[DFT (LDA)] ReMoSe4 (No. 8): electronic density of states near the Fermi level (within about 0.2 eV) = 0.386 states/eV per atom
[DFT-PBE] Pb2Pt3TeS (No. 160), -1.5% [0001] uniaxial strain (remark: doubtful): electronic density of states near the Fermi level (within about 0.2 eV) = 0.263 states/eV per atom
[RPBE+U] TiNbSr2O6 (No. 123): electronic density of states near the Fermi level (within about 0.2 eV) = 0.202 states/eV per atom
[WC] WP (P-6m2): electronic density of states near the Fermi level (within about 0.2 eV) = 0.382 states/eV per atom, average electron speed at the Fermi level = 6.813 10⁵ m/s
[DFT-r2SCAN] NiTi3Si4 (No. 6), +1% [010] uniaxial strain: electronic density of states near the Fermi level (within about 0.2 eV) = 0.516 states/eV per atom
[DFT-r2SCAN] GaIn2As2Sb (No. 164), under biaxial strain of -2.4% in the (0001) plane, other dimensions fixed: electronic density of states near the Fermi level (within about 0.2 eV) = 0.407 states/eV per atom, avg. in-plane stress (+ = tension) = -4.086 GPa
[PBE+D3(BJ)] NbAsBr (P3m1), on the lattice of NbPBr: electronic density of states near the Fermi level (within about 0.2 eV) = 0.667 states/eV per atom
[DFT-PBEsol] CoPtB2 (No. 119): electronic density of states near the Fermi level (within about 0.2 eV) = 0.273 states/eV per atom
[DFT-PBE] Ba2Sn2Se3Te3 (P-6m2), at 2 GPa (remark: doubtful): electronic density of states near the Fermi level (within about 0.2 eV) = 0.375 states/eV per atom
[optB88-vdW] Al2NbCs3B3 (No. 189), in the unit cell of Cs3NbAl2C3: electronic density of states near the Fermi level (within about 0.2 eV) = 0.938 states/eV per atom
[DFT-PBEsol] Pt3Co3Fe2 (No. 115): electronic density of states near the Fermi level (within about 0.2 eV) = 0.824 states/eV per atom, spin polarization around the Fermi energy = -54.07 %, largest atomic spin magnetic moment = 2.947 μ_B
[DFT-PBE] Nb3TaCN3 (No. 25), -0.5% [001] uniaxial strain: electronic density of states near the Fermi level (within about 0.2 eV) = 0.368 states/eV per atom, strain energy = 0.358 meV atom⁻¹, uniaxial stress (tension positive) = -2.322 GPa